First-principles data

2H-MoS2 (P63/mmc), Nb–O defect pair (Nb_{Mo}–O_{S}), 2H phase, experimental lattice parameters, -1 charge state, Cs symmetry by RPBE → mean distance from O to 2 Mo neighbours (for the defect's O) 2.079 Å